Calculated properties

trigonal In2ScN3 (space group #164) | PET-OMat-S (machine-learned potential) | bulk modulus B0: 172 GPa
YGa2 (space group P6/mmm), at 4 GPa | r2SCAN+SOC | density of states N(E) averaged over approximately EF ± 0.2 eV: 0.351 states/eV per atom | Fermi-surface average of vF: 6.957 10⁵ m/s